{"compound": "adsorbed POF3 on Mo(110)", "method": "detailed balance with unit sticking on r²SCAN+rVV10//rev-vdW-DF2", "remark": "the same calculation in rev-vdW-DF2 missed its lab check on binding energies", "log10 k_des (s⁻¹) at 200 °C": -3.4, "log10 k_des (s⁻¹) at 300 °C": 0.0, "log10 k_des (s⁻¹) at 400 °C": 2.4}
{"compound": "adsorbed CH3CCH on Ru(0001)", "method": "detailed balance with unit sticking on optB88-vdW//rev-vdW-DF2", "remark": "the same calculation in rev-vdW-DF2 missed its lab check on binding energies", "log10 k_des (s⁻¹) at 200 °C": -13.5, "log10 k_des (s⁻¹) at 300 °C": -8.2, "log10 k_des (s⁻¹) at 400 °C": -4.5}